DFT (r2SCAN) gives CaPdGa11 (space group No. 12) a real permittivity ε′ at 633 nm of -30 and an imaginary permittivity ε″ at 633 nm of 34.